the Ir-Cu-Ga compound IrCu5Ga2 (Pbam) was studied in r²SCAN, where its N(EF) with SOC equals 0.30 per eV per atom.